| compound | symmetry | case | functional | remark | isotropic part of the ⁵¹V A tensor [MHz] | axial anisotropy (A∥ − A_iso)/2 of the ⁵¹V hyperfine tensor [MHz] |
|---|---|---|---|---|---|---|
| 4H-SiC | P63mc | F on C's site next to vanadium (V, which isn't a vacancy) on Si's site, 4H polytype, charge 0, spin 1, on the hexagonal site of Si and the quasi-cubic site of C, about Cs symmetry, nucleus: V with 1 F at 1.95 Å and 3 C at 1.99 to 2.01 Å, part of the defect and with the most spin | DFT-HSE06 | transition-metal guests' couplings missed their lab check; the orbital term is left out, and may be large | -60.9 | -33.3 |